Computed values

formula & system & functional & remark & isotropic 63Cu hyperfine parameter at the most spin-polarized atom in charge state +2 [MHz] \\
\hline
interstitial Cu near the a-SiO2/a-InGaZnO4 interface & 0.2 Å inside a-InGaZnO4 from interface 2, O coordination number 4 (q = +3) and 2 (q = +1) & DFT-HSE06 & one site in one model; this method missed its lab check & -267.9 \\